HSE06 gives AlPmO3 (space group I4/mcm) (remark: 4f levels left out) a computed band gap of 4.81 eV.
HSE06 predicts that W2SeS3 (space group P-6m2) has a computed band gap of 1.42 eV.